At the the Boltzmann equation for a metal (on r2SCAN's electron-phonon coupling, with PBEsol's spin-orbit correction) level, Ta2N in Pnnm, no. 58 (spin-orbit: if heavy) shows a resistivity due to electron-phonon scattering at 300 K of 23.49 μΩ·cm, a lowest principal value of ρe-ph at 300 K from r2SCAN with any correction for spin-orbit interaction of 16.50 μΩ·cm, a ρ_max/ρ_min over directions (r2SCAN, SOC-corrected where applicable) of 2.52, a conduction-electron mean free path at 300 K calculated with r2SCAN plus any correction for spin-orbit interaction of 5.3 nm, a Drude relaxation time at 300 K (r2SCAN, with any spin-orbit correction) of 7.8 fs and a r2SCAN resistivity of a square wire of width 8 nm at 300 K, including any spin-orbit correction of 25.8 μΩ·cm. In the lab, Ta2N (hexagonal) shows a resistivity of 263 μΩ cm.
At the phonons alone in PBEsol, with the spins held in order, at 300 K level, L10 CoPt in P4/mmm shows a resistivity due to electron-phonon scattering at 300 K of 3.86 μΩ·cm and a mean free path of conduction electrons at 300 K limited by lattice vibrations alone of 31.8 nm. Experiment gives CoPt (ordered face-centred tetragonal, P4/mmm) a resistivity of 27 μΩ cm (slowly cooled, 23 wt% Co, approximate value).
According to phonons alone in r2SCAN, at 300 K, Nb2Zn3Ga3 in Fmmm, no. 69 (spin-orbit: if heavy) has a resistivity due to electron-phonon scattering at 300 K of 12.76 μΩ·cm and a conduction-electron mean free path at 300 K calculated with r2SCAN plus any correction for spin-orbit interaction of 12.8 nm.